formula  symmetry  system  theory  remark  result
GaN (gallium nitride)  P6₃mc, no. 186  substitutional Ni on the Ga site at a pure-screw threading dislocation (b = c), Burgers vector [0001], line along [0001], lowest core structure found, one defect per 10.4 Å of line  r2SCAN  this method missed its lab check in Si  binding energy to the dislocation (positive = attractive) at a Fermi level 1.02 eV above the VBM 2.77 eV; binding energy to the dislocation (positive = attractive) at a Fermi level 2.25 eV above the VBM 2.01 eV
Si (silicon)  Fd-3m, no. 227  Sb substituting for Si at the 90° Shockley partial, Burgers vector 1/6⟨112⟩, line along ⟨110⟩, glide plane (111), core structure: glide set, with the double-period reconstruction, one defect per 15.4 Å of line  r2SCAN  this method missed its lab check  binding energy to the dislocation (positive = attractive) at a Fermi level 0.07 eV above the VBM 0.30 eV; binding energy to the dislocation (positive = attractive) at a Fermi level 0.59 eV above the VBM 0.30 eV